Simulation summary

| Formula | Symmetry | Case | Functional | Remark | Defect formation energy [eV] |
|---|---|---|---|---|---|
| In2Ga3Al2N7 | Cm | neutral N vacancy (next to 3 Ga and 1 In), 42-atom cell, from the pure elements | HSE06 hybrid DFT | doubtful: it includes the strain energy of another functional's geometry | 3.36 |
| Mg6TiO8 | Fm-3m | neutral H interstitial, 30-atom cell, from the pure elements | r2SCAN meta-GGA | - | 1.72 |
| RuSn4Zn | No. 140 | neutral zinc antisite on the tin site, 24-atom supercell, referenced to the pure elements | r2SCAN meta-GGA | doubtful | -0.12 |
| Cs2HfLi2Se4 | No. 21 | neutral lithium antisite on the hafnium site, 36-atom supercell, referenced to the pure elements | SevenNet-0 (machine-learned potential) | - | 3.20 |
| Mo3S7TaTe | No. 156 | neutral tantalum interstitial, 36-atom supercell, referenced to the pure elements | rVV10 | - | 1.98 |
| As2Ga6P3Sb | No. 8 | neutral gallium-site vacancy (site 1 of 6), 36-atom supercell, referenced to the pure elements | r2SCAN meta-GGA | doubtful | 3.84 |
| Hf3S7SeTi | No. 8 | neutral selenium antisite on the sulfur site (site 3 of 7), 36-atom supercell, referenced to the pure elements | r2SCAN+rVV10 | doubtful: it includes the strain energy of another functional's geometry | 0.53 |
| NaO6SrTa2 | No. 65 | neutral interstitial hydrogen atom, 30-atom supercell, referenced to the pure elements | MACE-MPA-0 (machine-learned potential) | - | 1.85 |